Simulation summary

crystal; space group; system; functional; remark; result
Ni₂GaS₃; Cc; -; MACE-MPA-0 (machine-learned potential); -; softest optical mode frequency at q = 0 (negative if unstable) 67.62 cm^-1
YRh₂Ga₂; P4/nmm; -; BLYP; -; average DOS within approximately ±0.2 eV of the Fermi level 0.529 states/eV per atom
Ag₄In₅; -; (100)-oriented film, about 10 Å thick, with tin in place of the outermost indium; r2SCAN; -; vacuum work function 4.2 eV
LaZrN₂; R3̄m; substitutional P impurity at the N site, site fraction 1/14; r2SCAN; -; "a 3.430 angstrom; c-axis length 17.86 angstrom; average distance from the impurity site to the 3 nearest atoms 2.562 angstrom; per-atom volume change ΔV/V0 3.724 %"
(110) Y₂PtAl surface; P4/mmm; slab thickness = 7.5 Å; MACE-MPA-0 (machine-learned potential); -; surface formation energy 1.0 J/m2
(010) Hf₂Se₃ surface; C2/c; slab thickness = 16.7 Å; LDA; doubtful: it includes the strain energy of another functional's geometry; surface formation energy 0.8 J/m2
(110) Ir₃Co₄Pt surface; P4mm; slab thickness = 7.5 Å; r2SCAN; -; net magnetic moment μ 1.3 Bohr magnetons per atom
(110) BaScAuTe₃ surface; Cmcm; slab thickness = 8.3 Å; HSE06; -; calculated minimum direct band gap 1.871 eV
(100) CoNi₅ surface; Cmmm; slab thickness = 10.4 Å; r2SCAN+rVV10; -; net magnetic moment μ 0.9 Bohr magnetons per atom
(112̄0) Mn₃Fe₅ surface; R3̄m; slab thickness = 3.6 Å; r2SCAN; "not the ground state; doubtful: it includes the strain energy of another functional's geometry"; surface formation energy 3.4 J/m2
BaCaIrGa; R3m; -; PBEsol; -; softest optical mode frequency at q = 0 (negative if unstable) 60.86 cm^-1
TiNb2WCo2; I4mm; -; HSE06; -; average DOS within approximately ±0.4 eV of the Fermi level 0.707 states/eV per atom
NbCo2Te3; P21/m; -; HSE06; doubtful: differences from other cells or methods may come from unequal k-meshes, smearings or other settings; degree of spin polarisation around EF -18.17 %
SrAg₂Zn; R3m; neutral native Ag interstitial, 32-atom host supercell; r2SCAN; -; average DOS within approximately ±0.4 eV of the Fermi level 0.413 states/eV per atom
Na₃VBr₆; C2; neutral missing Na atom (site 2 of 3), 30-atom host supercell; WC; -; "net magnetic moment of the simulation cell (spin only) 5 Bohr magnetons; largest atomic spin magnetic moment 1.718 Bohr magnetons"
ZrAu3; Pmmn; (100) surface, 12.0 Å film; EAM (force field); -; surface formation energy 1.0 J/m2
(112̄0) Ba₆Pd₂Zn surface; P3̄1m; slab thickness = 15.7 Å; HISS; -; average DOS within approximately ±0.2 eV of the Fermi level 0.597 states/eV per atom
RuSn₂; I4/mcm; -; HSE06; -; calculated band-gap energy 0.0 eV
Cd3Zn3SeTe5; P1; Ag substituting for Cd (site 2 of 3), 1 in 6; PBEsol; -; substitution energy E_sub 1.1 eV
Ti₃PtSi₄; Pm; neutral missing Ti atom (site 2 of 3), 32-atom host supercell; HISS; -; average DOS within approximately ±0.4 eV of the Fermi level 0.364 states/eV per atom
TiPd6In; P4/mmm; Nb substituting for Ti, 1 in 4; r2SCAN+rVV10; -; substitution energy E_sub 0.6 eV
SrCa₄Ag₂; P2₁/m; neutral missing Ag atom (next to 6 Ca and 3 Sr), 28-atom supercell, elemental reference states; MACE-MPA-0 (machine-learned potential); -; defect formation energy 1.1 eV
(100) CoPt₃Ni₂ surface; C2/m; slab thickness = 12.9 Å; r2SCAN+rVV10; -; net magnetic moment μ 0.8 Bohr magnetons per atom
CoMgIn3; Pm-3m; -; r2SCAN; -; average DOS within approximately ±0.4 eV of the Fermi level 0.469 states/eV per atom
Ta₅Sn; -; (010)-oriented film, thickness ≈ 14 Å, indexed as {110} in the underlying cubic cell, W substituted for the outermost Ta; HSE06; -; calculated band-gap energy 0.0 eV
Ba2Au; I4/mcm; neutral Ba vacancy, 24-atom cell, Ba-rich; r2SCAN; -; defect formation energy 0.8 eV
TaTiSi₂; -; (112̄0)-oriented film, thickness ≈ 7 Å, indexed as {110} in the underlying cubic cell, Ge substituted for the outermost Si; PBEsol; -; net magnetic moment μ 0.0 Bohr magnetons per atom
Co₂PtNi₆; C2/m; -; PBEsol; -; volume per atom 11 Å3/atom
NiCuTe; -; (001)-oriented film, thickness ≈ 12 Å, indices referred to the ordered cell, Mn substituted for the outermost Cu; r2SCAN; -; "average DOS within approximately ±0.2 eV of the Fermi level 0.417 states/eV per atom; degree of spin polarisation around EF 7.78 %; largest atomic spin magnetic moment 4.115 Bohr magnetons"
wurtz-stannite Ag₂CdSiS₄; -; substitutional Pt impurity at the Cd site, site fraction 1/4; r2SCAN+rVV10; doubtful: it includes the strain energy of another functional's geometry; substitution energy E_sub 2.6 eV
Ti₅Rh; P4/mmm; substitutional vanadium impurity at the Ti site (next to 1 Rh and 12 Ti), site fraction 1/20; MS-PBEl; -; average DOS within approximately ±0.4 eV of the Fermi level 1.202 states/eV per atom
Ca₂MgS₃; P3̄m1; -; PBEsol; -; Debye temperature derived from elastic moduli 478.1 K